Calculated properties

Calculations on R3m InGaZnO₄ with 6.25% of the O atoms replaced by H (3.1×10²¹ cm⁻³) (crystal with Ga and Zn in separate layers, periodic array of neutral dopants, site beside 1 Ga and 3 Zn, at the undoped r2SCAN lattice, no spin-orbit coupling) with LAK on r²SCAN geometries (remark: not checked against measurements) yield a dopant scattering potential for electrons (rms matrix element times cell volume, between states 1.12 Å⁻¹ apart and 2.69 eV from the band edge) of 140 eV Å³.